According to rMS-RPBEl, Al2 Ga6 P2 Sb5 Si1 [P1, triclinic] (close pair) has a calculated gap between filled and empty levels of 0.000 eV. At the SG4 level, ordered In0.125Ga0.875As0.25Sb0.75 [P1, triclinic] shows a calculated gap between filled and empty levels of 0.024 eV. According to r2SCAN0, the neutral Rb vacancy (6-fold site) in Rb4IrO4 (rubidium iridium oxide) [C2/m, monoclinic] (36-atom cell) (remark: doubtful: the k-mesh, or the interpolation on it, may be too coarse) has a calculated gap between filled and empty levels of 0.542 eV. At the DD-RSH-CAM level, H on the O site (site 3 of 4) in CaAl2O4 (calcium aluminum oxide) [P21/m, monoclinic] (6.25% H) (remark: doubtful) shows a calculated gap between filled and empty levels of 2.537 eV. According to AM05, Ni on the Ga site in wolframite-type GaTaO4 (25% Ni) has a calculated gap between filled and empty levels of 0.000 eV. According to optPBE-vdW, In3TiGa5Sb9 (indium titanium gallium antimonide) [Cc, monoclinic] (far pair) (remark: doubtful: the moment doesn't fit the electron count, so bands are partly filled on this k-mesh) has a calculated gap between filled and empty levels of 0.000 eV. According to HSE, Cd substituting for Al (site 1 of 2) in In3AlAs4 [Pm] (1 in 4) has a calculated gap between filled and empty levels of 0.000 eV. At the HSE level, Mo3VSe4Te4 [P3m1] shows a calculated gap between filled and empty levels of 0.197 eV and a largest spin moment on one atom of 1.284 μB. According to SOGGA, Pt substituting for Ge in GeS2 [I-42d] (1 in 10) has a calculated gap between filled and empty levels of 0.192 eV. At the TM level, a neutral Al-on-Sb antisite (site 4 of 4) in In6AlSb7 [Imm2] (28-atom cell) shows a calculated gap between filled and empty levels of 0.000 eV. According to GGA-PBEsol, the neutral Pb vacancy (site 2 of 3) in Pb3 S2 Se2 Sn1 [Pmm2, orthorhombic] (32-atom cell) has a calculated gap between filled and empty levels of 0.000 eV. At the r2SCAN+rVV10 level, neutral antisite Zn on the Te sublattice (site 1 of 2) in BeZnTe2 (beryllium zinc telluride) [Pmc21, orthorhombic] (32-atom cell) shows a calculated gap between filled and empty levels of 0.508 eV.